When the (100) surface of LiY3Te4 (I4/mmm) is calculated with RPBE, the RPBE molecular adsorption energy of NH3 is -0.69 eV.
We ran DFT (r2SCAN) on BaLaAlO4 (P212121) and found that its mass per unit volume is 5.83 g/cm³, its formation energy ΔEcp relative to the most competing phases is -12 meV atom⁻¹ and its crystal binding energy relative to isolated atoms is 6.40 eV per atom.
When SrAg2SnSe4 (I222) is calculated with r2SCAN+rVV10, the net spin moment is 0.00 μ_B/atom.
When PbYO (001) (P4/nmm) is calculated with DFT (r2SCAN) (remark: on the Y side of (001), next to Y), the r2SCAN final-state (FS) energy of H2 split into neighbouring adsorbates is -1.52 eV and the transition-state (TS) energy for H2 splitting at the r2SCAN level is -0.02 eV.
When SrMgP2O7 (100) (P21/c) is calculated with DFT (r2SCAN), the surface energy is 0.72 J/m^2.
We ran DFT (r2SCAN) on LaMn2B6 (Immm) and found that its net spin moment is 0.00 μ_B/atom.
We ran the study of doping limits (r2SCAN+rVV10, against HSE06's band edges) on Sc2SeS2 (Immm) and found that its n-type Fermi-level limit below EC is -0.45 eV and its p-type pinning energy relative to the VBM is 0.55 eV.
When a neutral S vacancy in BaCu2GeS4 (P3121) (S-rich) is calculated with DFT (r2SCAN), the E_form is 2.12 eV.
When MnIn31Sn16Se16 (P2) is calculated with r2SCAN+rVV10, the shear modulus G is 17 GPa and the Young's modulus E is 44 GPa.
We ran r2SCAN, against HSE06's band edges on V on Hf's site in HfTaN3 (Pnma) and found that its defect donor level below the conduction band edge is 0.29 eV and its energy separation between the deepest defect level and the nearest band edge is 0.24 eV.
We ran DFT (r2SCAN) on NaZnGe (P-6m2) and found that its mass per unit volume is 4.61 g/cm³, its formation energy ΔEcp relative to the most competing phases is 26 meV atom⁻¹, its crystal binding energy relative to isolated atoms is 2.28 eV per atom and its N(EF) is 0.18 per eV per atom.
When a neutral N vacancy in TiMoN2 (P63/mmc) is calculated with DFT (r2SCAN), the total magnetic moment change ΔM upon vacancy formation is 0.00 Bohr magnetons.
We ran hybrid DFT (HSE06) on K2TiS3 (C2/c) and found that its calculated band gap Eg is 2.16 eV.
When Cu2CdSnSeS3 (Cm) is calculated with DFT (r2SCAN), the mass per unit volume is 5.04 g/cm³, the formation energy ΔEcp relative to the most competing phases is 18 meV atom⁻¹ and the crystal binding energy relative to isolated atoms is 3.43 eV per atom.
When ZnAlSbS (R3m) is calculated with r2SCAN+rVV10, the net spin moment is 0.00 μ_B/atom.
When Ta11MoSi24 (C2) is calculated with DFT (r2SCAN), the net spin moment is 0.00 μ_B/atom.